DFT results

When an O atom (bonded to 2 Ga and 1 Zn at 1.84 to 1.97 Å) in amorphous InGaZnO4 (cooled at 3 K/ps) (defect-free, quenched sample 4) is calculated with HSE06 on r2SCAN geometries (remark: such values missed their lab check; a learned potential made the glass), the quadrupole coupling C_Q of ¹⁷O is 5.61 MHz.